Computed values

Q: What does DFT (r2SCAN) give for a Sc6Hf2H15(101) slab (space group Imm2)?
A: The surface formation energy is 1.02 J/m².

Task: estimate the DFT (r2SCAN) result for Ni2TaSi (space group P6_3/mmc).
Answer: theoretical density 10.93 g/cm³, formation energy ΔEcp relative to the most competing phases 103 meV per atom, cohesive energy 6.01 eV per atom and N(EF) 0.53 per eV per atom

Task: estimate the DFT (r2SCAN) result for LaGa2Al2 (space group I4/mmm).
Answer: E_form -0.55 eV per atom

Q: What does r²SCAN+rVV10 give for Sc8As2S15 (space group P-1) (non-spin-polarized)?
A: The theoretical density is 3.12 g/cm³ and the cohesive energy is 5.21 eV per atom.

Q: What does DFT (r2SCAN) give for MgGa2SiP4 (space group I-42m)?
A: The net magnetization is 0.00 Bohr magnetons per atom.

Task: estimate the DFT (r2SCAN) result for Y2CoTi2N5 (space group P-1).
Answer: mean atomic volume 11.3 A^3/atom

Q: What does DFT (r2SCAN) give for an YFe2Ge2(105) slab (space group I4/mmm)?
A: The surface formation energy is 1.45 J/m².

Q: What does r²SCAN+U give for NiSi(BO3)2 (space group R-3)?
A: The theoretical density is 4.20 g/cm³ and the formation energy ΔEcp relative to the most competing phases is 47 meV per atom.